DFT results

Within r²SCAN+rVV10, SrZn₂As₂ (0001) on a tetragonal HfO₂ (101) substrate is found to have a work of separation (WoS) of 0.810 J m-2, a minimum distance across the interface d_min of 2.01 angstrom and an interface dipole of 0.295 eV.
Within r²SCAN+rVV10, In (110) on a BAs (100) substrate, fit 4 (remark: this method failed a lab check: work of separation) is found to have a work of separation (WoS) of 2.09 J m-2.
PtCoO₂ (011̄2) on a MoO₃ (100) substrate was studied in r²SCAN+rVV10 (remark: this method failed a lab check: work of separation), where its work of separation (WoS) equals 0.724 J m-2.
Within r²SCAN+rVV10, Ag₃Sn (001) on a LiNbO₃ (112̄0) substrate (remark: this method failed a lab check: work of separation) is found to have a work of separation (WoS) of 0.492 J m-2.